At the DFT-PBEsol level, Ir in Fm-3m (under a constant hydrostatic pressure of 8 GPa, in shear on (111) along [11-2], other stresses relaxed, stress and strain counted from the hydrostatic state) shows a shear component of the Cauchy stress at an imposed shear strain of 1.4% of 3.17 GPa, a shear component of the Cauchy stress at an imposed shear strain of 3.5% of 7.71 GPa, a shear component of the Cauchy stress at an imposed shear strain of 7% of 14.4 GPa and a shear component of the Cauchy stress at an imposed shear strain of 10.5% of 19.4 GPa.

According to DFT-PBEsol, Mo in Im-3m (in shear on (112) along [-1-11], other stresses relaxed) has a shear component of the Cauchy stress at an imposed shear strain of 1.4% of 1.98 GPa, a shear component of the Cauchy stress at an imposed shear strain of 3.5% of 4.86 GPa, a shear component of the Cauchy stress at an imposed shear strain of 7% of 9.18 GPa, a shear component of the Cauchy stress at an imposed shear strain of 10.5% of 13.0 GPa, a shear component of the Cauchy stress at an imposed shear strain of 14% of 15.4 GPa and a shear component of the Cauchy stress at an imposed shear strain of 17.5% of 16.3 GPa.

At the DFT-r2SCAN level, SiO2 in P3121 (α-quartz structure, in shear on (0001) along [-12-10], other stresses relaxed) (remark: the indices depend on the axes' setting, which may be turned 180° about c from the usual one; past the first instability in r2SCAN) shows a shear component of the Cauchy stress at an imposed shear strain of 14% of 7.28 GPa and a shear component of the Cauchy stress at an imposed shear strain of 14.4% of 7.48 GPa.

According to DFT-r2SCAN, C in Fd-3m (under a constant hydrostatic pressure of 4 GPa, in shear on (111) along [11-2], other stresses relaxed, stress and strain counted from the hydrostatic state) has a shear component of the Cauchy stress at an imposed shear strain of 21% of 84.6 GPa, a shear component of the Cauchy stress at an imposed shear strain of 24.5% of 91.5 GPa, a shear component of the Cauchy stress at an imposed shear strain of 28% of 96.3 GPa, a shear component of the Cauchy stress at an imposed shear strain of 31.5% of 98.7 GPa and a shear component of the Cauchy stress at an imposed shear strain of 33.2% of 97.5 GPa.

According to RPBE, an ordered alloy formed by replacing 1 out of every 6 Al atoms with Y in AlN in P6$_3$mc (wurtzite structure, neutral Al5YN6 cell of symmetry P31m, in shear on (10-10) along [-12-10], other stresses relaxed) has a shear component of the Cauchy stress at an imposed shear strain of 21% of 13.4 GPa, a shear component of the Cauchy stress at an imposed shear strain of 24.5% of 14.0 GPa, a shear component of the Cauchy stress at an imposed shear strain of 28% of 14.1 GPa and a shear component of the Cauchy stress at an imposed shear strain of 31.5% of 13.6 GPa.

At the RPBE level, GaAs in F-43m (in shear on (001) along [110], other stresses relaxed) shows a shear component of the Cauchy stress at an imposed shear strain of 1.4% of 0.68 GPa, a shear component of the Cauchy stress at an imposed shear strain of 3.5% of 1.70 GPa, a shear component of the Cauchy stress at an imposed shear strain of 7% of 3.34 GPa, a shear component of the Cauchy stress at an imposed shear strain of 10.5% of 4.86 GPa, a shear component of the Cauchy stress at an imposed shear strain of 14% of 6.20 GPa and a shear component of the Cauchy stress at an imposed shear strain of 17.5% of 7.26 GPa.

At the DFT-r2SCAN level, MgO in Fm-3m (in shear on (110) along [001], other stresses relaxed) shows a shear component of the Cauchy stress at an imposed shear strain of 21% of 32.7 GPa, a shear component of the Cauchy stress at an imposed shear strain of 24.5% of 37.5 GPa and a shear component of the Cauchy stress at an imposed shear strain of 28% of 41.6 GPa.

According to DFT-r2SCAN, an ordered alloy formed by replacing 1 out of every 8 In atoms with C in InP in F-43m (neutral In7CP8 cell of symmetry F-43m, in shear on (111) along [11-2], other stresses relaxed) has a shear component of the Cauchy stress at an imposed shear strain of 21% of 2.75 GPa, a shear component of the Cauchy stress at an imposed shear strain of 22.8% of 2.68 GPa and a shear component of the Cauchy stress at an imposed shear strain of 24.5% of 1.32 GPa.

According to RPBE, TiN in Fm-3m (in shear on (111) along [-1-12], other stresses relaxed) has a shear component of the Cauchy stress at an imposed shear strain of 1.4% of 2.71 GPa, a shear component of the Cauchy stress at an imposed shear strain of 3.5% of 6.60 GPa, a shear component of the Cauchy stress at an imposed shear strain of 7% of 12.4 GPa, a shear component of the Cauchy stress at an imposed shear strain of 10.5% of 17.5 GPa and a shear component of the Cauchy stress at an imposed shear strain of 14% of 21.7 GPa.

According to DFT-PBEsol, HfO2 in P21/c (baddeleyite structure, axes a < b < c, β = 100°, in shear on (011) along [-100], other stresses relaxed) has a shear component of the Cauchy stress at an imposed shear strain of 1.4% of 1.50 GPa, a shear component of the Cauchy stress at an imposed shear strain of 3.5% of 3.82 GPa, a shear component of the Cauchy stress at an imposed shear strain of 7% of 7.67 GPa, a shear component of the Cauchy stress at an imposed shear strain of 10.5% of 11.5 GPa, a shear component of the Cauchy stress at an imposed shear strain of 14% of 15.0 GPa and a shear component of the Cauchy stress at an imposed shear strain of 15.8% of 16.5 GPa.

At the DFT-PBEsol level, GaN in P63mc (wurtzite structure, in shear on (0001) along [1-100], other stresses relaxed) shows a shear component of the Cauchy stress at an imposed shear strain of 21% of 16.0 GPa, a shear component of the Cauchy stress at an imposed shear strain of 24.5% of 17.6 GPa, a shear component of the Cauchy stress at an imposed shear strain of 28% of 18.8 GPa, a shear component of the Cauchy stress at an imposed shear strain of 31.5% of 19.6 GPa, a shear component of the Cauchy stress at an imposed shear strain of 33.1% of 19.7 GPa and a shear component of the Cauchy stress at an imposed shear strain of 35% of 19.5 GPa.

According to RPBE, Pt in Fm-3m (in shear on (111) along [1-10], other stresses relaxed) (remark: so low a stress is rough, and there may be a later peak; sensitive to the electronic smearing) has a shear component of the Cauchy stress at an imposed shear strain of 1.4% of 0.59 GPa, a shear component of the Cauchy stress at an imposed shear strain of 3.5% of 1.25 GPa, a shear component of the Cauchy stress at an imposed shear strain of 4.4% of 1.39 GPa, a shear component of the Cauchy stress at an imposed shear strain of 5.2% of 1.42 GPa, a shear component of the Cauchy stress at an imposed shear strain of 5.7% of 1.40 GPa and a shear component of the Cauchy stress at an imposed shear strain of 6.1% of 1.36 GPa.

According to DFT-PBEsol, Al in Fm-3m (in shear on (001) along [100], other stresses relaxed) has a shear component of the Cauchy stress at an imposed shear strain of 1.4% of 0.52 GPa, a shear component of the Cauchy stress at an imposed shear strain of 3.5% of 1.27 GPa, a shear component of the Cauchy stress at an imposed shear strain of 7% of 2.52 GPa, a shear component of the Cauchy stress at an imposed shear strain of 10.5% of 3.62 GPa, a shear component of the Cauchy stress at an imposed shear strain of 14% of 4.36 GPa and a shear component of the Cauchy stress at an imposed shear strain of 15.8% of 4.56 GPa.

According to DFT-PBEsol, Ga$_2$O$_3$ in C2/m (β-gallia-type structure, axes b < c < a, β = 104°, in shear on (100) along [011], other stresses relaxed) has a shear component of the Cauchy stress at an imposed shear strain of 21% of 15.9 GPa, a shear component of the Cauchy stress at an imposed shear strain of 22.8% of 16.5 GPa and a shear component of the Cauchy stress at an imposed shear strain of 23.2% of 16.4 GPa.

According to RPBE, Ta in Im-3m (in shear on (001) along [100], other stresses relaxed) has a shear component of the Cauchy stress at an imposed shear strain of 1.4% of 1.00 GPa, a shear component of the Cauchy stress at an imposed shear strain of 3.5% of 2.54 GPa, a shear component of the Cauchy stress at an imposed shear strain of 7% of 4.76 GPa, a shear component of the Cauchy stress at an imposed shear strain of 10.5% of 6.17 GPa, a shear component of the Cauchy stress at an imposed shear strain of 14% of 8.31 GPa and a shear component of the Cauchy stress at an imposed shear strain of 17.5% of 10.7 GPa.

According to RPBE, SrTiO3 in Pm-3m (cubic perovskite structure, in shear on (110) along [001], other stresses relaxed) (remark: in r2SCAN the structure is unstable, or nearly so, even before it's strained) has a shear component of the Cauchy stress at an imposed shear strain of 1.4% of 1.48 GPa, a shear component of the Cauchy stress at an imposed shear strain of 3.5% of 3.71 GPa, a shear component of the Cauchy stress at an imposed shear strain of 7% of 7.41 GPa, a shear component of the Cauchy stress at an imposed shear strain of 10.5% of 11.1 GPa, a shear component of the Cauchy stress at an imposed shear strain of 14% of 14.8 GPa and a shear component of the Cauchy stress at an imposed shear strain of 17.5% of 18.3 GPa.

According to RPBE, Au in Fm-3m (in shear on (111) along [-1-12], other stresses relaxed) (remark: past the first instability in r2SCAN) has a shear component of the Cauchy stress at an imposed shear strain of 24.5% of 1.33 GPa.

At the DFT-PBEsol level, TaN in P-6m2 (WC-type structure, under a constant hydrostatic pressure of 8 GPa, in shear on (0001) along [1-100], other stresses relaxed, stress and strain counted from the hydrostatic state) shows a shear component of the Cauchy stress at an imposed shear strain of 15.7% of 31.4 GPa, a shear component of the Cauchy stress at an imposed shear strain of 17.5% of 30.7 GPa and a shear component of the Cauchy stress at an imposed shear strain of 21% of 27.5 GPa.

According to RPBE, ZrN in Fm-3m (in shear on (111) along [11-2], other stresses relaxed) has a shear component of the Cauchy stress at an imposed shear strain of 21% of 28.8 GPa and a shear component of the Cauchy stress at an imposed shear strain of 24.5% of 31.5 GPa.

At the DFT-PBEsol level, Ru in P6$_3$/mmc (in shear on (11-22) along [11-2-3], other stresses relaxed) shows a shear component of the Cauchy stress at an imposed shear strain of 1.4% of 3.14 GPa, a shear component of the Cauchy stress at an imposed shear strain of 3.5% of 7.78 GPa, a shear component of the Cauchy stress at an imposed shear strain of 7% of 14.9 GPa, a shear component of the Cauchy stress at an imposed shear strain of 10.5% of 20.5 GPa, a shear component of the Cauchy stress at an imposed shear strain of 14% of 24.0 GPa and a shear component of the Cauchy stress at an imposed shear strain of 15.8% of 24.8 GPa.

According to DFT-PBEsol, LiNbO$_3$ in R3c (LiNbO3-type structure, in shear on (0001) along [-1100], other stresses relaxed) has a shear component of the Cauchy stress at an imposed shear strain of 1.4% of 0.83 GPa, a shear component of the Cauchy stress at an imposed shear strain of 3.5% of 2.19 GPa, a shear component of the Cauchy stress at an imposed shear strain of 7% of 4.75 GPa, a shear component of the Cauchy stress at an imposed shear strain of 10.5% of 7.20 GPa, a shear component of the Cauchy stress at an imposed shear strain of 14% of 9.22 GPa and a shear component of the Cauchy stress at an imposed shear strain of 17.5% of 10.3 GPa.

At the RPBE level, ZnO in P63mc (wurtzite structure, in shear on (11-22) along [-1-123], other stresses relaxed) shows a shear component of the Cauchy stress at an imposed shear strain of 1.4% of 0.65 GPa, a shear component of the Cauchy stress at an imposed shear strain of 3.5% of 1.63 GPa, a shear component of the Cauchy stress at an imposed shear strain of 7% of 3.17 GPa, a shear component of the Cauchy stress at an imposed shear strain of 10.5% of 4.59 GPa, a shear component of the Cauchy stress at an imposed shear strain of 14% of 5.83 GPa and a shear component of the Cauchy stress at an imposed shear strain of 17.5% of 6.83 GPa.

According to RPBE, Si in Fd-3m (under a constant hydrostatic tension of 2 GPa, in shear on (111) along [11-2], other stresses relaxed, stress and strain counted from the hydrostatic state) has a shear component of the Cauchy stress at an imposed shear strain of 21% of 7.45 GPa, a shear component of the Cauchy stress at an imposed shear strain of 24.5% of 7.81 GPa, a shear component of the Cauchy stress at an imposed shear strain of 28% of 8.05 GPa, a shear component of the Cauchy stress at an imposed shear strain of 31.5% of 8.10 GPa, a shear component of the Cauchy stress at an imposed shear strain of 35% of 7.99 GPa and a shear component of the Cauchy stress at an imposed shear strain of 38.5% of 7.89 GPa.

According to RPBE, Rh in Fm-3m (under a constant hydrostatic tension of 2 GPa, in shear on (111) along [11-2], other stresses relaxed, stress and strain counted from the hydrostatic state) has a shear component of the Cauchy stress at an imposed shear strain of 15.1% of 10.9 GPa, a shear component of the Cauchy stress at an imposed shear strain of 17.5% of 10.6 GPa and a shear component of the Cauchy stress at an imposed shear strain of 21% of 8.94 GPa.